Computed values

PdNiZnIn [F-43m], (110) face, 4.3 Å thick by LDA → vacuum work function 4.61 eV
Co2Pd [P-62m], (10-10) face, 15.5 Å thick by PBEsol → vacuum work function 4.68 eV
Zr2TaGe2 [P4/mbm], (100) face, 6.9 Å thick by r²SCAN → vacuum work function 3.77 eV
MnNi2 [I4_1/amd], (001) face, 10.8 Å thick by HSE06 → vacuum work function 4.41 eV
U2PtC2 [I4/mmm], (110) surface, 4.9 Å film by MVS → vacuum work function 2.52 eV
Pt7Ni2 [P-31m], (11-20) face, 7.1 Å thick by r²SCAN → vacuum work function 5.38 eV
Au4Ag3Sn2 [C2/m], (100) surface, 8.7 Å film by MS1 (remark: doubtful) → vacuum work function 4.35 eV
Sr2AgAl [P2_1/m], (100) face, 11.9 Å thick by r2SCAN+D3(BJ)-ATM → vacuum work function 2.83 eV
NbCu2Zn3 [P4/mmm], (110) surface, 8.0 Å film by HSE06 → vacuum work function 4.27 eV
Ru3Co2 [P-3m1], (10-10) face, 4.6 Å thick by PBEsol → vacuum work function 4.93 eV
La2AlSi [P21/m], (010) surface, 12.2 Å film by r²SCAN → vacuum work function 2.92 eV
MnFe4 [Fmmm], (001) face, 9.9 Å thick by HSE06 (remark: doubtful) → vacuum work function 4.97 eV
ordered Ba0.75Sr0.25 [C2/m], (100) face, 6.1 Å thick by PBEsol → vacuum work function 2.32 eV
NiZn13 [C2/m], (100) face, 10.4 Å thick by BEEF-vdW → vacuum work function 4.62 eV
Ir5Al6 [Immm], (001) face, 12.7 Å thick by r2SCAN+rVV10 → vacuum work function 4.85 eV
NiAu2CuSn2 [Immm], (001) face, 12.7 Å thick by SCAN+rVV10 → vacuum work function 4.74 eV
TiTa2W8, (001)-oriented film, film thickness ~14 Å, plane indexed on the ordered lattice by r²SCAN → vacuum work function 3.96 eV
Sr2Pb [Pnma], (001) face, 5.0 Å thick by r²SCAN (remark: doubtful) → vacuum work function 2.10 eV
CaIr2B2, (010)-oriented film, around 9 angstroms thick, outermost calcium swapped out for gadolinium by r²SCAN → vacuum work function 4.60 eV
rocksalt GaTe, (110) face, 4.1 Å thick by LDA → vacuum work function 5.06 eV
FeAs, (001) film, about 9 Å thick, with P for the outermost As by HISS (remark: doubtful) → vacuum work function 5.02 eV
Rh7Al3 [C2/m], (100) face, 12.8 Å thick by PBEsol → vacuum work function 4.73 eV
L10 VRh, (110) face, 3.8 Å thick by BEEF-vdW → vacuum work function 4.65 eV
LaRhSn3 [I4mm], (100) surface, 9.5 Å film by HISS+SOC → vacuum work function 4.27 eV